{"formula": "orthorhombic InLaS3", "sg": "Pnma", "xc": "PBE", "net spin moment [μB per atom]": 0.00}
{"formula": "CsNaF2", "sg": "Pna21", "xc": "r2SCAN", "net spin moment [μB per atom]": 0.00}
{"formula": "cubic AuRb", "sg": "Pm-3m", "xc": "PBEsol", "net spin moment [μB per atom]": 0.00}
{"formula": "monoclinic Ga4MnO8", "sg": "C2/m", "xc": "r²SCAN+U", "remark": "the magnetic order is undecided", "net spin moment [μB per atom]": 0.23}
{"formula": "monoclinic RhAgK2F6", "sg": "Cc", "xc": "r2SCAN", "net spin moment [μB per atom]": 0.00}
{"formula": "FeCr2Br6", "sg": "Pnnm", "xc": "r²SCAN+U+rVV10", "net spin moment [μB per atom]": 0.44}
{"formula": "orthorhombic InSr3As3", "sg": "Pnma", "xc": "r²SCAN+rVV10", "net spin moment [μB per atom]": 0.00}
{"formula": "Li2Ba2LaN3", "sg": "P3m1", "xc": "rev-vdW-DF2", "net spin moment [μB per atom]": 0.00}
{"formula": "MnCrS2", "sg": "C2/m", "xc": "r2SCAN", "net spin moment [μB per atom]": 0.00}
{"formula": "hexagonal Rh2Os2W", "sg": "P63/mmc", "xc": "r2SCAN", "net spin moment [μB per atom]": 0.00}
{"formula": "monoclinic PdIBr", "sg": "P21/c", "xc": "r²SCAN+rVV10", "net spin moment [μB per atom]": 0.00}
{"formula": "cubic NiSrO2", "sg": "Fd-3m", "xc": "r²SCAN+U", "net spin moment [μB per atom]": 0.50}
{"formula": "tetragonal V2Ta8O7", "sg": "I4/mmm", "xc": "PBE", "net spin moment [μB per atom]": 0.00}
{"formula": "tetragonal Al2CoMg", "sg": "P42/mnm", "xc": "PBE", "net spin moment [μB per atom]": 0.00}
{"formula": "FeCoB", "sg": "P4/mbm", "xc": "PBE", "net spin moment [μB per atom]": 0.99}
{"formula": "triclinic Cs4Cu3Se4O12", "sg": "P-1", "xc": "r²SCAN+rVV10", "remark": "the magnetic order is undecided", "net spin moment [μB per atom]": 0.04}
{"formula": "LiFeF4", "sg": "P2/c", "xc": "r²SCAN+U", "net spin moment [μB per atom]": 0.00}
{"formula": "orthorhombic SnPbBr4", "sg": "Pmc21", "xc": "r²SCAN+rVV10", "net spin moment [μB per atom]": 0.00}
{"formula": "Cs2LiInF6", "sg": "Fm-3m", "xc": "HSE06", "net spin moment [μB per atom]": 0.00}
{"formula": "orthorhombic BiCa2F7", "sg": "Imm2", "xc": "HSE06", "net spin moment [μB per atom]": 0.00}
{"formula": "CuInTe2", "sg": "I-42d", "xc": "r²SCAN+rVV10", "net spin moment [μB per atom]": 0.00}
{"formula": "monoclinic MnZnPN3", "sg": "Cc", "xc": "r²SCAN+rVV10", "net spin moment [μB per atom]": 0.00}
{"formula": "orthorhombic OsMg2NaH5", "sg": "Cmc21", "xc": "r2SCAN", "net spin moment [μB per atom]": 0.00}
{"formula": "hexagonal Cu5Ca", "sg": "P6/mmm", "xc": "r2SCAN", "net spin moment [μB per atom]": 0.00}